DFT results

| formula | symmetry | system | theory | remark | result |
|---|---|---|---|---|---|
| 4H-SiC | P6_3mc, hexagonal | S_C-V_C pair, on the hexagonal site of C and the quasi-cubic site of C, net spin 1 μB at charge +3 and 0 μB at charge +2 | DD-r²SCAN | the pair isn't bound at some charges; such barriers missed their lab check, and real ones can be far lower | Marcus-theory energy barrier to electron capture, initial charge +3 1.91 eV; ΔEb for hole capture, q = +2 (classical, from potential energy curves along the configuration coordinate) 0.02 eV; activation barrier for capture of a hole at charge +2, Marcus model 0.01 eV |
| zinc-blende GaAs | F-43m | Se on As's site next to a vacancy of As, net spin 0 μB at charge +2 and 1 μB at charge +1 | HSE06 hybrid DFT | one charge is never the lowest (negative U); the pair isn't bound at some charges; the carrier changes its orbital on the way; one vibration describes it poorly; such barriers missed their lab check, and real ones can be far lower | Marcus-theory energy barrier to electron capture, initial charge +2 0.02 eV; ΔEb for hole capture, q = +1 (classical, from potential energy curves along the configuration coordinate) 0.00 eV; activation barrier for capture of a hole at charge +1, Marcus model 0.00 eV |
| AlN | - | Zn_Al-V_Al pair, net spin 2 μB at charge -2 and 1 μB at charge -3, in a metastable form at charge -3 | HSE06 hybrid DFT | the pair isn't bound at some charges; such barriers missed their lab check, and real ones can be far lower | Marcus-theory energy barrier to electron capture, initial charge -2 1.23 eV; activation barrier for capture of a hole at charge -3, Marcus model 1.66 eV |
| monoclinic Ga2O3 | - | Au_Ga defect, on the Ga site with 6 O neighbours at a mean 2.00 Å, net spin 1 μB at charge -1 and 0 μB at charge -2 | DD-r²SCAN | it has rearranged away from the named sites; one vibration describes it poorly; the host also self-traps holes; such barriers missed their lab check, and real ones can be far lower | activation barrier for capture of a hole at charge -2, Marcus model 0.82 eV |
| alpha-quartz SiO2 | P3221 | Sn on Si's site next to interstitial H, net spin 0 μB at charge +1 and 1 μB at charge 0 | HISS | other motions may carry the capture; one vibration describes it poorly; such barriers missed their lab check, and real ones can be far lower | Marcus-theory energy barrier to electron capture, initial charge +1 0.29 eV |
| beta-Si3N4 | - | Mg_Si-Ti_Si pair, net spin 1 μB at charge -1 and 0 μB at charge -2 | HISS | such barriers missed their lab check, and real ones can be far lower | activation barrier for capture of a hole at charge -2, Marcus model 0.16 eV |
| rutile TiO2 | P42/mnm | vacancy of Ti, net spin 0 μB at charge -2 and 1 μB at charge -3, in a metastable form at charge -3 | HISS | one charge is never the lowest (negative U); depends on the cell's size; the host also self-traps holes; from an extrapolated curve; such barriers missed their lab check, and real ones can be far lower | activation barrier for capture of a hole at charge -3, Marcus model 1.13 eV |
| monoclinic ZrO2 | P21/c | Tc on Zr's site, net spin 2 μB at charge -3 and 1 μB at charge -4, in a metastable form at charge -4 | HSE06 hybrid DFT | one charge is never the lowest (negative U); the spin is unsure; one charge would lose its carrier to a band; from an extrapolated curve; such barriers missed their lab check, and real ones can be far lower | Marcus-theory energy barrier to electron capture, initial charge -3 0.30 eV |
| monoclinic HfO2 | - | Ti_Hf-H_i pair, net spin 0 μB at charge -1 and 1 μB at charge -2, in a metastable form at charge -1 | DD-r²SCAN | one charge is never the lowest (negative U); the pair isn't bound at some charges; the host also self-traps holes; such barriers missed their lab check, and real ones can be far lower | activation barrier for capture of a hole at charge -2, Marcus model 2.20 eV |
| HfZrO4 | Pc, monoclinic | Ta_Hf-H_i pair, net spin 0 μB at charge +2 and 1 μB at charge +1 | HISS | one charge is never the lowest (negative U); the pair isn't bound at some charges; such barriers missed their lab check, and real ones can be far lower | Marcus-theory energy barrier to electron capture, initial charge +2 0.06 eV |
| diamond cubic Si | Fd-3m | Bi on Si's site next to Se on Si's site, net spin 0 μB at charge +1 and 1 μB at charge 0 | HISS | it has rearranged away from the named sites; such barriers missed their lab check, and real ones can be far lower | Marcus-theory energy barrier to electron capture, initial charge +1 0.04 eV |
| zinc-blende GaP | F-43m | vacancy of P, net spin 1 μB at charge +2 and 0 μB at charge +1 | DD-r²SCAN | one charge is never the lowest (negative U); from an extrapolated curve; such barriers missed their lab check, and real ones can be far lower | activation barrier for capture of a hole at charge +1, Marcus model 0.09 eV |
| cubic diamond (C) | - | Ag_C defect, net spin 1 μB at charge +2 and 2 μB at charge +1 | HSE06 hybrid DFT | the spin is unsure; the carrier changes its orbital on the way; such barriers missed their lab check, and real ones can be far lower | activation barrier for capture of a hole at charge +1, Marcus model 0.07 eV |